## ruthenium (P63/mmc)
RPBE on rescaled r²SCAN geometries results
bulk density of states at the Fermi level: 0.845 states/(eV atom)

## palladium silicide (P-62m)
RPBE on rescaled r²SCAN geometries results
bulk density of states at the Fermi level: 0.212 states/(eV atom)